Q: What does DFT-r2SCAN give for NaCl-type barium telluride?
A: The calculated lowest direct bandgap is 2.341 eV.

Task: estimate the WC result for trigonal K3ClI2 in P-3m1 ((11-20) in-plane biaxial strain of -1.2%).
Answer: calculated lowest direct bandgap 3.808 eV

Task: estimate the HSE06@PBE result for trigonal CaMg2Bi2 in P-3m1.
Answer: calculated lowest direct bandgap 1.168 eV

Q: What does AM05 give for monoclinic GeSiO4 in C2 ((010) in-plane biaxial strain of +3%)?
A: The calculated lowest direct bandgap is 3.583 eV.

Q: What does DFT-PBE give for bronze-phase titanium dioxide ((001) in-plane biaxial strain of -1.6%)?
A: The calculated lowest direct bandgap is 3.061 eV.
In the lab, unstrained TiO2 (anatase, I41/amd) shows a smallest direct gap of 3.5 eV.

Q: What does HSE06@PBE give for orthorhombic Bi3AlO6 in Imm2?
A: The calculated lowest direct bandgap is 2.627 eV.

Task: estimate the DFT-PBEsol result for cubic Al2Si2O7 in Fd-3m (pressurized to 6 GPa).
Answer: calculated lowest direct bandgap 4.372 eV

Q: What does HSE06@PBE give for tetragonal Zr2GeSiO8 in I-4 (+3% (110) biaxial strain, out-of-plane dimension fixed)?
A: The calculated lowest direct bandgap is 5.827 eV.